First-principles data

clean Si(001)-2×1, strained by −3.0% in its plane, neutral Ge atom on Si's site, 2.22 nm² cell; r²SCAN+rVV10 (remark: this method missed its lab check); E_seg, 9th → 1st (outermost) layer (negative if favorable) -0.37 eV; segregation energy from layer 9 to layer 2, negative if favorable -0.01 eV; E(layer 3, between dimer rows) − E(layer 9) -0.03 eV; ΔE_seg (L9 → L3, sub-dimer-row site), <0 favourable 0.02 eV; energy change on moving the atom from the ninth to the fourth layer, between dimer rows -0.04 eV; energy change on moving the atom from the ninth to the fourth layer, beneath a dimer row 0.02 eV
H-covered Si(001)-2×1, strained by +1.5% in its plane, neutral Sn atom on Si's site, 2.44 nm² cell; r²SCAN+rVV10 (remark: this method missed its lab check); segregation energy from the ninth atomic layer to the top atomic layer (negative if favourable) -0.08 eV; segregation energy from the ninth atomic layer to the second atomic layer (negative if favourable) -0.19 eV; segregation energy from the ninth atomic layer to the third atomic layer (between the dimer rows) (negative if favourable) -0.31 eV; segregation energy from the ninth atomic layer to the third atomic layer (under a dimer row) (negative if favourable) 0.12 eV; segregation energy from the ninth atomic layer to the fourth atomic layer (between the dimer rows) (negative if favourable) -0.22 eV; segregation energy from the ninth atomic layer to the fourth atomic layer (under a dimer row) (negative if favourable) 0.17 eV
Br-covered Si(001)-2×1, neutral P atom on Si's site, 2.36 nm² cell; RPBE//r²SCAN+rVV10 (remark: r2SCAN+rVV10 missed its lab check); E_seg, 9th → 1st (outermost) layer (negative if favorable) 0.68 eV; segregation energy from layer 9 to layer 2, negative if favorable 0.00 eV; E(layer 3, between dimer rows) − E(layer 9) 0.20 eV; ΔE_seg (L9 → L3, sub-dimer-row site), <0 favourable -0.04 eV; energy change on moving the atom from the ninth to the fourth layer, between dimer rows 0.11 eV; energy change on moving the atom from the ninth to the fourth layer, beneath a dimer row -0.09 eV
Br-passivated Si(001)-(2×1), neutral As atom on Si's site, surface supercell of 2.36 nm²; RPBE//r²SCAN+rVV10 (remark: r2SCAN+rVV10 missed its lab check); E_seg, 9th → 1st (outermost) layer (negative if favorable) 0.38 eV; segregation energy from layer 9 to layer 2, negative if favorable -0.02 eV; E(layer 3, between dimer rows) − E(layer 9) 0.09 eV; ΔE_seg (L9 → L3, sub-dimer-row site), <0 favourable 0.01 eV; energy change on moving the atom from the ninth to the fourth layer, between dimer rows 0.03 eV; energy change on moving the atom from the ninth to the fourth layer, beneath a dimer row -0.03 eV
H/Si(001)-(2×1) with ε∥ = +3.0%, neutral C atom on Si's site, surface supercell of 2.51 nm²; r²SCAN+rVV10 (remark: this method missed its lab check); E_seg, 9th → 1st (outermost) layer (negative if favorable) -1.09 eV; segregation energy from layer 9 to layer 2, negative if favorable -0.41 eV; E(layer 3, between dimer rows) − E(layer 9) 0.56 eV; ΔE_seg (L9 → L3, sub-dimer-row site), <0 favourable -0.64 eV; energy change on moving the atom from the ninth to the fourth layer, between dimer rows 0.32 eV; energy change on moving the atom from the ninth to the fourth layer, beneath a dimer row -0.45 eV
Cl-passivated Ge(001)-(2×1), neutral In atom on Ge's site, surface supercell of 1.28 nm²; HSE06-D3(BJ)//r²SCAN+rVV10 (remark: r2SCAN+rVV10 missed its lab check); E_seg, 9th → 1st (outermost) layer (negative if favorable) -0.53 eV; segregation energy from layer 9 to layer 2, negative if favorable -0.06 eV; E(layer 3, between dimer rows) − E(layer 9) -0.32 eV; ΔE_seg (L9 → L3, sub-dimer-row site), <0 favourable 0.21 eV; energy change on moving the atom from the ninth to the fourth layer, between dimer rows -0.18 eV; energy change on moving the atom from the ninth to the fourth layer, beneath a dimer row 0.19 eV
clean Ge(001) 2×1, neutral C atom on Ge's site, surface supercell of 1.28 nm²; RPBE//r²SCAN+rVV10 (remark: r2SCAN+rVV10 missed its lab check); E_seg, 9th → 1st (outermost) layer (negative if favorable) -0.30 eV; segregation energy from layer 9 to layer 2, negative if favorable -0.39 eV; E(layer 3, between dimer rows) − E(layer 9) 0.22 eV; ΔE_seg (L9 → L3, sub-dimer-row site), <0 favourable -0.61 eV; energy change on moving the atom from the ninth to the fourth layer, between dimer rows 0.20 eV; energy change on moving the atom from the ninth to the fourth layer, beneath a dimer row -0.46 eV
clean Ge(001)-2×1, neutral Al atom on Ge's site, 1.28 nm² cell; HSE06-D3(BJ)//r²SCAN+rVV10 (remark: r2SCAN+rVV10 missed its lab check; may include the trapping of the dopant's carrier); E_seg, 9th → 1st (outermost) layer (negative if favorable) -0.44 eV; segregation energy from layer 9 to layer 2, negative if favorable -0.07 eV; E(layer 3, between dimer rows) − E(layer 9) -0.20 eV; ΔE_seg (L9 → L3, sub-dimer-row site), <0 favourable -0.08 eV; energy change on moving the atom from the ninth to the fourth layer, between dimer rows -0.10 eV; energy change on moving the atom from the ninth to the fourth layer, beneath a dimer row 0.02 eV
Cl-passivated Ge(001)-(2×1), neutral Ga atom on Ge's site, surface supercell of 1.28 nm²; HSE06-D3(BJ)//r²SCAN+rVV10 (remark: r2SCAN+rVV10 missed its lab check); E_seg, 9th → 1st (outermost) layer (negative if favorable) -0.21 eV; segregation energy from layer 9 to layer 2, negative if favorable 0.11 eV; E(layer 3, between dimer rows) − E(layer 9) -0.13 eV; ΔE_seg (L9 → L3, sub-dimer-row site), <0 favourable 0.21 eV; energy change on moving the atom from the ninth to the fourth layer, between dimer rows -0.06 eV; energy change on moving the atom from the ninth to the fourth layer, beneath a dimer row 0.12 eV
Cl-covered Si(001)-2×1, neutral Sb atom on Si's site, 2.36 nm² cell; HSE06-D3(BJ)//r²SCAN+rVV10 (remark: r2SCAN+rVV10 missed its lab check; its electronic state is in doubt); E_seg, 9th → 1st (outermost) layer (negative if favorable) 0.35 eV; segregation energy from layer 9 to layer 2, negative if favorable -0.04 eV; E(layer 3, between dimer rows) − E(layer 9) -0.02 eV; ΔE_seg (L9 → L3, sub-dimer-row site), <0 favourable 0.08 eV; energy change on moving the atom from the ninth to the fourth layer, between dimer rows -0.07 eV; energy change on moving the atom from the ninth to the fourth layer, beneath a dimer row 0.11 eV
GaAs (001) (clean, c(4x4) alpha phase), neutral In atom on Ga's site, surface supercell of 1.28 nm²; RPBE//r²SCAN+rVV10 (remark: r2SCAN+rVV10 missed its lab check); E_seg, 9th → 1st (outermost) layer (negative if favorable) -0.20 eV; segregation energy from the ninth atomic layer to the third atomic layer (negative if favourable) -0.16 eV; segregation energy from the ninth atomic layer to the fifth atomic layer (negative if favourable) -0.01 eV; segregation energy from the ninth atomic layer to the seventh atomic layer (negative if favourable) -0.02 eV
clean Si(001) 2×1, neutral Al atom on Si's site, surface supercell of 2.36 nm²; RPBE//r²SCAN+rVV10 (remark: r2SCAN+rVV10 missed its lab check; may include the trapping of the dopant's carrier); E_seg, 9th → 1st (outermost) layer (negative if favorable) -1.07 eV; segregation energy from layer 9 to layer 2, negative if favorable -0.61 eV; E(layer 3, between dimer rows) − E(layer 9) -0.39 eV; energy change on moving the atom from the ninth to the fourth layer, between dimer rows -0.21 eV; E_seg, 9th → 6th layer (negative if favorable) -0.01 eV
clean Ge(001)-(2×1) surface, ε_xx = ε_yy = −3.0%, neutral As atom on Ge's site, surface supercell of 1.20 nm²; RPBE//r²SCAN+rVV10 (remark: r2SCAN+rVV10 missed its lab check); E_seg, 9th → 1st (outermost) layer (negative if favorable) -1.48 eV; segregation energy from layer 9 to layer 2, negative if favorable -0.43 eV; E(layer 3, between dimer rows) − E(layer 9) -0.14 eV; ΔE_seg (L9 → L3, sub-dimer-row site), <0 favourable -0.43 eV; energy change on moving the atom from the ninth to the fourth layer, between dimer rows -0.18 eV; energy change on moving the atom from the ninth to the fourth layer, beneath a dimer row -0.34 eV
clean Si(001) 2×1, neutral Pb atom on Si's site, surface supercell of 2.36 nm²; HSE06-D3(BJ)//r²SCAN+rVV10 (remark: r2SCAN+rVV10 missed its lab check); E_seg, 9th → 1st (outermost) layer (negative if favorable) -1.64 eV; segregation energy from layer 9 to layer 2, negative if favorable -0.36 eV; E(layer 3, between dimer rows) − E(layer 9) -0.39 eV; ΔE_seg (L9 → L3, sub-dimer-row site), <0 favourable -0.05 eV; energy change on moving the atom from the ninth to the fourth layer, between dimer rows -0.31 eV; energy change on moving the atom from the ninth to the fourth layer, beneath a dimer row 0.17 eV
Cl-passivated Ge(001)-(2×1), neutral Sb atom on Ge's site, surface supercell of 1.28 nm²; r²SCAN+rVV10 (remark: this method missed its lab check); E_seg, 9th → 1st (outermost) layer (negative if favorable) -0.30 eV; segregation energy from layer 9 to layer 2, negative if favorable -0.20 eV; E(layer 3, between dimer rows) − E(layer 9) -0.13 eV; ΔE_seg (L9 → L3, sub-dimer-row site), <0 favourable -0.15 eV; energy change on moving the atom from the ninth to the fourth layer, between dimer rows -0.14 eV; energy change on moving the atom from the ninth to the fourth layer, beneath a dimer row -0.05 eV
Cl-covered Si(001)-2×1, neutral Ga atom on Si's site, 2.36 nm² cell; HSE06-D3(BJ)//r²SCAN+rVV10 (remark: r2SCAN+rVV10 missed its lab check; its electronic state is in doubt); E_seg, 9th → 1st (outermost) layer (negative if favorable) -0.12 eV; segregation energy from layer 9 to layer 2, negative if favorable 0.02 eV; E(layer 3, between dimer rows) − E(layer 9) -0.12 eV; ΔE_seg (L9 → L3, sub-dimer-row site), <0 favourable 0.15 eV; energy change on moving the atom from the ninth to the fourth layer, between dimer rows -0.08 eV; energy change on moving the atom from the ninth to the fourth layer, beneath a dimer row 0.09 eV
clean Ge(001)-(2×1) surface, ε_xx = ε_yy = −3.0%, neutral P atom on Ge's site, surface supercell of 1.20 nm²; rev-vdW-DF2//r²SCAN+rVV10 (remark: r2SCAN+rVV10 missed its lab check); E_seg, 9th → 1st (outermost) layer (negative if favorable) -1.12 eV; segregation energy from layer 9 to layer 2, negative if favorable -0.48 eV; E(layer 3, between dimer rows) − E(layer 9) -0.12 eV; ΔE_seg (L9 → L3, sub-dimer-row site), <0 favourable -0.53 eV; energy change on moving the atom from the ninth to the fourth layer, between dimer rows -0.13 eV; energy change on moving the atom from the ninth to the fourth layer, beneath a dimer row -0.42 eV
Cl-passivated Ge(001)-(2×1), neutral Sn atom on Ge's site, surface supercell of 1.28 nm²; HSE06-D3(BJ)//r²SCAN+rVV10 (remark: r2SCAN+rVV10 missed its lab check); E_seg, 9th → 1st (outermost) layer (negative if favorable) -0.22 eV; segregation energy from layer 9 to layer 2, negative if favorable -0.02 eV; E(layer 3, between dimer rows) − E(layer 9) -0.17 eV; ΔE_seg (L9 → L3, sub-dimer-row site), <0 favourable 0.07 eV; energy change on moving the atom from the ninth to the fourth layer, between dimer rows -0.12 eV; energy change on moving the atom from the ninth to the fourth layer, beneath a dimer row 0.10 eV
clean Si(001) 2×1, neutral In atom on Si's site, surface supercell of 2.36 nm²; rev-vdW-DF2//r²SCAN+rVV10 (remark: r2SCAN+rVV10 missed its lab check; may include the trapping of the dopant's carrier); E_seg, 9th → 1st (outermost) layer (negative if favorable) -1.55 eV; segregation energy from layer 9 to layer 2, negative if favorable -0.90 eV; E(layer 3, between dimer rows) − E(layer 9) -0.50 eV; ΔE_seg (L9 → L3, sub-dimer-row site), <0 favourable -0.87 eV; energy change on moving the atom from the ninth to the fourth layer, between dimer rows -0.32 eV; E_seg, 9th → 6th layer (negative if favorable) -0.08 eV